DFT results

HfIr in P2₁/m | DFT (r2SCAN) | 5d orbital population per Hf atom (occupied states): 3.0 | Hf 5d-band center vs. EF (occupied states): -3.02 eV | 5d orbital population per Ir atom (occupied states): 8.0 | Ir 5d-band center vs. EF (occupied states): -3.14 eV
BaMn3O6 in C2/m | r²SCAN+U | 5p orbital population per Ba atom (occupied states): 5.9 | Ba 5p-band center vs. EF (occupied states): -11.18 eV | 3d orbital population per Mn atom (occupied states): 4.9 | Mn 3d-band center vs. EF (occupied states): -4.48 eV | 2p orbital population per O atom (occupied states): 5.1 | O 2p-band center vs. EF (occupied states): -3.86 eV
LaGdO₂ in R-3m | DFT (r2SCAN) | 4f orbital population per Gd atom (occupied states): 7.1 | Gd 4f-band center vs. EF (occupied states): -5.60 eV | 2p orbital population per O atom (occupied states): 4.8 | O 2p-band center vs. EF (occupied states): -5.79 eV
Sr₈PdCu₂ in C2/m | r²SCAN+rVV10 | 4d orbital population per Pd atom (occupied states): 9.7 | Pd 4d-band center vs. EF (occupied states): -3.19 eV | 3d orbital population per Cu atom (occupied states): 9.9 | Cu 3d-band center vs. EF (occupied states): -2.93 eV
KHg₂InBr₈ in P-1 | r²SCAN+rVV10 | 3p orbital population per K atom (occupied states): 6.0 | VBM-referenced center of mass of the occupied K 3p partial DOS: -11.89 eV | 5d orbital population per Hg atom (occupied states): 10 | VBM-referenced center of mass of the occupied Hg 5d partial DOS: -5.65 eV | 5s orbital population per In atom (occupied states): 0.9 | VBM-referenced center of mass of the occupied In 5s partial DOS: -5.66 eV
TlHgFeF6 in P-31c | r²SCAN+U | 3d orbital population per Fe atom (occupied states): 5.5 | VBM-referenced center of mass of the occupied Fe 3d partial DOS: -5.88 eV | 2p orbital population per F atom (occupied states): 5.7 | VBM-referenced center of mass of the occupied F 2p partial DOS: -3.01 eV
BaUHfS₆ in P-31c | r²SCAN+rVV10 | 5p orbital population per Ba atom (occupied states): 6.0 | VBM-referenced center of mass of the occupied Ba 5p partial DOS: -12.02 eV | 6d orbital population per U atom (occupied states): 2.9 | 5f orbital population per U atom (occupied states): 2.8 | VBM-referenced center of mass of the occupied U 5f partial DOS: -1.02 eV | 5d orbital population per Hf atom (occupied states): 2.6
Tl2LaInCl6 in P21/c | r²SCAN+rVV10 | 5s orbital population per In atom (occupied states): 1.9 | VBM-referenced center of mass of the occupied In 5s partial DOS: -1.77 eV | 5p orbital population per In atom (occupied states): 0.8 | 3p orbital population per Cl atom (occupied states): 5.4 | VBM-referenced center of mass of the occupied Cl 3p partial DOS: -2.46 eV
LaMg11Pd in C2/m | DFT (r2SCAN) | 5d orbital population per La atom (occupied states): 3.2 | La 5d-band center vs. EF (occupied states): -1.17 eV | 4f orbital population per La atom (occupied states): 0.1 | La 4f-band center vs. EF (occupied states): -0.91 eV | 4d orbital population per Pd atom (occupied states): 9.7 | Pd 4d-band center vs. EF (occupied states): -3.04 eV
Pa₂O₂Cl₅ in Cmmm | r²SCAN+rVV10 | 3p orbital population per Cl atom (occupied states): 5.3 | VBM-referenced center of mass of the occupied Cl 3p partial DOS: -4.26 eV
MnPd₁₄Bi in P4/mmm | DFT (r2SCAN) | 6p orbital population per Bi atom (occupied states): 2.9 | Bi 6p-band center vs. EF (occupied states): -4.75 eV
LaNi₃Ga₄ in P4/mmm | DFT (r2SCAN) | 4s orbital population per Ga atom (occupied states): 1.1 | Ga 4s-band center vs. EF (occupied states): -6.60 eV | 4p orbital population per Ga atom (occupied states): 2.2 | Ga 4p-band center vs. EF (occupied states): -3.55 eV
BaMgSn in P4/nmm | DFT (r2SCAN) | 5p orbital population per Ba atom (occupied states): 6.0 | Ba 5p-band center vs. EF (occupied states): -14.33 eV | 5s orbital population per Sn atom (occupied states): 1.7 | Sn 5s-band center vs. EF (occupied states): -7.22 eV | 5p orbital population per Sn atom (occupied states): 4.4 | Sn 5p-band center vs. EF (occupied states): -1.80 eV
C₁₂H₁₂Cl₂N₂Zn in P2₁/m | r²SCAN+rVV10 | 2p orbital population per C atom (occupied states): 2.8 | VBM-referenced center of mass of the occupied C 2p partial DOS: -4.59 eV | 3p orbital population per Cl atom (occupied states): 5.7 | VBM-referenced center of mass of the occupied Cl 3p partial DOS: -1.01 eV
La₄Ni₂Au in Cc | DFT (r2SCAN) | 5d orbital population per La atom (occupied states): 2.3 | La 5d-band center vs. EF (occupied states): -1.71 eV | 4f orbital population per La atom (occupied states): 0.2 | La 4f-band center vs. EF (occupied states): -1.52 eV | 3d orbital population per Ni atom (occupied states): 8.8 | Ni 3d-band center vs. EF (occupied states): -2.03 eV
C₁₀H₁₂IN₃O in P-1 | r²SCAN+rVV10 | 2p orbital population per C atom (occupied states): 2.6 | VBM-referenced center of mass of the occupied C 2p partial DOS: -5.41 eV | 1s orbital population per H atom (occupied states): 0.6 | VBM-referenced center of mass of the occupied H 1s partial DOS: -6.66 eV | 2p orbital population per O atom (occupied states): 5.0 | VBM-referenced center of mass of the occupied O 2p partial DOS: -4.56 eV
K₂Zn₃SnAs₄ in Cm | r²SCAN+rVV10 | 3p orbital population per K atom (occupied states): 6.0 | K 3p-band center vs. EF (occupied states): -14.73 eV | 3d orbital population per Zn atom (occupied states): 10 | Zn 3d-band center vs. EF (occupied states): -7.23 eV | 5s orbital population per Sn atom (occupied states): 1.3 | Sn 5s-band center vs. EF (occupied states): -8.39 eV
Zr₃Fe₈Ga in R3m | DFT (r2SCAN) | 4d orbital population per Zr atom (occupied states): 3.2 | Zr 4d-band center vs. EF (occupied states): -2.29 eV | 3d orbital population per Fe atom (occupied states): 6.8 | Fe 3d-band center vs. EF (occupied states): -2.38 eV | 4s orbital population per Ga atom (occupied states): 1.3 | Ga 4s-band center vs. EF (occupied states): -6.92 eV
RbPdTe in C2/m | r²SCAN+rVV10 | 5p orbital population per Te atom (occupied states): 4.7 | Te 5p-band center vs. EF (occupied states): -2.71 eV
Ba6GaN in R-3 | DFT (r2SCAN) | 5p orbital population per Ba atom (occupied states): 6.0 | Ba 5p-band center vs. EF (occupied states): -14.38 eV | 4s orbital population per Ga atom (occupied states): 1.8 | Ga 4s-band center vs. EF (occupied states): -5.49 eV | 4p orbital population per Ga atom (occupied states): 3.1 | Ga 4p-band center vs. EF (occupied states): -0.69 eV
CrSnGeO6 in P42nm | r²SCAN+U | 3d orbital population per Cr atom (occupied states): 3.9 | VBM-referenced center of mass of the occupied Cr 3d partial DOS: -3.17 eV | 5s orbital population per Sn atom (occupied states): 0.6 | VBM-referenced center of mass of the occupied Sn 5s partial DOS: -7.05 eV | 5p orbital population per Sn atom (occupied states): 0.9 | VBM-referenced center of mass of the occupied Sn 5p partial DOS: -4.63 eV
pyrochlore Gd₂Ir₂O₇ | DFT (r2SCAN) | 2p orbital population per O atom (occupied states): 4.9 | O 2p-band center vs. EF (occupied states): -4.45 eV
HAsO2 in Pna21 | r²SCAN+rVV10 | 1s orbital population per H atom (occupied states): 0.3 | VBM-referenced center of mass of the occupied H 1s partial DOS: -6.79 eV | 4s orbital population per As atom (occupied states): 1.4 | VBM-referenced center of mass of the occupied As 4s partial DOS: -7.18 eV | 4p orbital population per As atom (occupied states): 1.7 | VBM-referenced center of mass of the occupied As 4p partial DOS: -3.93 eV
MnRuZn2 in I4/mmm | DFT (r2SCAN) | 3d orbital population per Mn atom (occupied states): 5.7 | Mn 3d-band center vs. EF (occupied states): -2.91 eV | 4d orbital population per Ru atom (occupied states): 7.9 | Ru 4d-band center vs. EF (occupied states): -2.10 eV | 3d orbital population per Zn atom (occupied states): 10 | Zn 3d-band center vs. EF (occupied states): -7.36 eV